When atomic I adsorbed on Ru(0001) precovered with 1.9 (MeCp) per nm² (slab cell with a surface area of 1.59 nm²) is calculated with optB88-vdW//rev-vdW-DF2 (remark: the same calculation in rev-vdW-DF2 missed its lab check on clean surfaces), the adsorption energy, with more negative values meaning stronger binding is -3.60 eV.
We ran r2SCAN+rVV10 on the reaction Al-O-H* + Zr(NMe2)4 → Al-O-Zr(NMe2)3* + HNMe2 (next cycle's ligand exchange; following O-H* + AlMe3 → O-AlMe2* + CH4 and then O-AlMe2* + H2O → O-AlMe(OH)* + CH4 and then O-AlMe(OH)* + H2O → O-Al(OH)2* + CH4; the grafted Al is bonded to one O and one OH of the surface) on α-cristobalite SiO2(101) surface with 4.9 single silanol groups/nm² (A_cell = 1.63 nm²) (remark: the starting surface has a lower form) and found that its E_HOMO (slab, vs. vacuum, before reaction) is -7.56 eV and its lowest unoccupied energy level of the starting slab with respect to vacuum is -1.39 eV.
When an O atom (bonded to 4 Zn; 3.93 Å from the defect) at interstitial H (charge -1; as a hydroxyl; nearest metals Zn at 2.3 Å, Zn at 2.4 Å, Zn at 2.5 Å, Ga at 2.5 Å and Zn at 2.7 Å) in Ga-Zn-O in the amorphous phase (Ga:Zn at. ratio 1:5) is calculated with r2SCAN meta-GGA (remark: such values missed their lab check; a learned potential made the glass; metals trap two of the electrons, and in HSE06 such forms are almost never as stable as charge +1; includes a lasting rearrangement of the glass), the ¹⁷O quadrupole coupling constant (C_Q) is -1.77 MHz and the EFG asymmetry parameter η is 0.66.
We ran RPBE//rev-vdW-DF2 on the reaction CHCHCCH* → CHCCHC* + H* on Rh(100) and found that its transition-state energy relative to the adsorbed reactant is 0.74 eV.